DFT results

| compound | symmetry | case | method | remark | result |
|---|---|---|---|---|---|
| HfO₂(1̄11) (monoclinic, hydroxylated, 2.3 terminal OH nm⁻² + 2.3 bridging OH nm⁻²) | - | surface Hf atom (bonded to 6 O, and to N of the adsorbate; 1.8 Å below the adsorbate-free surface's top heavy atom) beside intact adsorbed tBuNH2, coverage = 0.76/nm2 | HSE06 ΔSCF on r2SCAN+rVV10 geometries | its lab check passed, but had no case like this; less sure for a transition metal in a compound | ΔBE(Hf 4f7/2) vs. the substrate peak 0.15 eV |
| one Cl atom replacing one O atom in amorphous In-Zn oxide (In:Zn atomic ratio 1:3) | - | at an O site with original Zn–O bonds of 1.92 and 2.15 Å and In–O bonds of 2.17 and 2.43 Å | HSE06 (relaxed in HSE06) | a learned potential made the glass; not checked against measurements; one site in one model; includes a lasting rearrangement of the glass | ΔE_rxn of O vacancy filling (½Cl₂ reference, charge 0 → +1, E_F = E_C, negative when favored) -1.84 eV; ΔE_rxn of O vacancy filling (½Cl₂ reference, charge +2 → +1, E_F = E_C, negative when favored) -1.75 eV |
| a-InGaO (In:Ga = 2:1) | - | O atom (neighbours In at 2.14 Å (which has 6 O), In at 2.16 Å (5 O), In at 2.17 Å (6 O), In at 2.27 Å (5 O); 2.53 Å from the defect) at an O vacancy holding two H (charge 0; as two H on metals; the missing O was bonded to 1 In and 2 Ga; nearest metals Ga at 2.0 Å, Ga at 2.1 Å, In at 2.4 Å, In at 2.9 Å and Ga at 3.6 Å) | HSE06 on r2SCAN geometries | such values missed their lab check; a learned potential made the glass | NQCC C_Q for ¹⁷O 2.66 MHz; quadrupole asymmetry parameter η 0.44 |
| GeH₄ adsorption complex on hydroxylated rutile SnO₂(110) (4.7 terminal OH/nm², 4.7 bridging OH/nm²) | - | molecularly adsorbed at 0.78 per nm² | rev-vdW-DF2//r2SCAN+rVV10 | not checked against measurements; depends on the slab's thickness | ΔE_ads (negative means binding) -0.20 eV |
| an extra Ag atom in organosilicate glass (SiCOH) with two methyl groups to three Si | - | charge 0, mean over cells' lowest sites | PBEsol on r2SCAN geometries | not checked against measurements; the glass is a bond-switching model | E_sol (ref. bulk Ag) 2.89 eV; solution energy referenced to the isolated Ag atom -0.20 eV |
| a-InGaZnO (In:Ga:Zn = 3:1:1) | - | 17 O atoms (those within 4 Å of the defect) at an O vacancy with one H 2.7 Å away (charge -1; as H on metal; the missing O was bonded to 2 In and 1 Ga; the metals nearest to the vacant site are In at 1.5 Å, Ga at 1.7 Å, In at 2.9 Å, Zn at 3.2 Å and In at 3.3 Å) | DFT (r2SCAN) | not checked against measurements; a learned potential made the glass; metals trap two of the electrons, and in HSE06 such forms are almost never as stable as charge +1; includes a lasting rearrangement of the glass; without the cell's charged background, about 0.2 eV higher per unit of positive charge | average initial-state O 1s core-level binding energy shift relative to the same atoms in the defect-free structure -0.08 eV |
| a-InGaO (In:Ga = 1:2) | - | Ga atom (bonded to 4 O at 1.85 to 1.90 Å), defect-free, melt-quenched sample 5 | DFT (r2SCAN) | such values missed their lab check; a learned potential made the glass | ⁷¹Ga QCC (C_Q) 16.2 MHz; quadrupole asymmetry parameter η 0.87 |
| a free-standing (110) film of 16 cation layers cut from rock salt (Fm-3m) GaN | - | bare | r2SCAN+rVV10 | not checked against measurements; the film's outer layers changed phase | surface excess energy per unit area relative to the parent crystal, averaged over both sides 1.184 J/m^2; energy relative to bulk wurtzite (P63mc) 983.9 meV per cation; vacuum-level difference ΔE_vac between the two sides (absolute value) 0.00 eV |
| gas-phase ion-pair formation e⁻ + Nb(NMe2) → Nb⁻ + NMe2⁺ (rearranged) + e⁻ | - | - | ωB97M-V//ωB97X-D3(BJ) | not checked against measurements; an atom's spin-orbit lowering may be too small | minimum energy thermochemically required for the reaction at 0 K 8.40 eV |
| second transition state in the aqueous cleavage of the Ge-O bond of Ge(OH)3-OH by F⁻ | - | 3 further explicit waters, etchant at 1 mol/L, associative path; at this point: Ge-O breaks and 2 H transfers | ωB97M-V/SMD//B3LYP-D4 | - | Ge(central)–O(leaving) Wiberg index 0.09; q_IAO(central Ge) 1.79 e; leaving O atom charge (IAO) -0.81 e |
| HfZrO4 | Pc | Sc on Hf's site next to a vacancy of O, on the O site with 2 Hf + 2 Zr neighbours at a mean 2.19 Å, net spin 0 μB at charge -1 and 1 μB at charge -2 | r2SCAN + one-dimensional multiphonon theory with HSE06 coupling | the pair isn't bound at some charges; from an extrapolated curve; such values missed their lab check badly, and real capture can be far faster | electron trapping cross-section at 300 K, direct multiphonon mechanism, trap charge -1 before capture 1.3e-18 cm² |
| alpha-quartz silicon(IV) oxide | No. 154 | C–F defect pair (C_Si–Fᵢ), spin magnetic moments of 1 and 0 μB in charge states -2 and -3, respectively | DFT (r2SCAN) | it has rearranged away from the named sites; the pair isn't bound at some charges; an unsure charge correction; one vibration describes it poorly; from an extrapolated curve; such values missed their lab check | HR factor, q = -3, starting at the q = -2 geometry 75 |